compound & symmetry & system & theory & remark & result \\
\hline
GaN & F-43m, no. 216 & under (111)[1-10] shear, all other stress components relaxed & r²SCAN & - & minimum Ga–N distance at maximum stress among atoms that are neighbors in the unstrained crystal 1.93 angstrom; max. Ga-N interatomic distance at max. stress (zero-strain neighbor list) 2.02 angstrom \\
GaAs & F-43m, no. 216 & ordered alloy with N substituting for 1 of 8 As atoms, neutral Ga8As7N supercell, space group F-43m, uniaxial tension along [111], all other stress components relaxed & r²SCAN & the structure may change to another form before the highest stress & minimum Ga–N distance at maximum stress among atoms that are neighbors in the unstrained crystal 1.94 angstrom; max. Ga-N interatomic distance at max. stress (zero-strain neighbor list) 4.18 angstrom; minimum Ga–As distance at maximum stress among atoms that are neighbors in the unstrained crystal 2.36 angstrom; max. Ga-As interatomic distance at max. stress (zero-strain neighbor list) 3.00 angstrom \\